First-principles data

SnF₄(001) facet, top Sn atom (originally bonded to 6 F) carrying 3 H (the surface has 3 F fewer), 1.65 nm² surface cell
functional: r²SCAN+rVV10
remark: a state may be metastable
Bader charge of the Sn atom: 2.04 e
total Bader charge of the ligands: -0.84 e
outward displacement of the Sn atom: 0.01 Å
length of the Sn atom's shortest bond to the surface: 2.10 Å
number of the Sn atom's remaining bonds to the surface: 3